According to DFT-r2SCAN, YCu4Cd (space group F-43m) has an energy of formation of -0.25 eV/atom.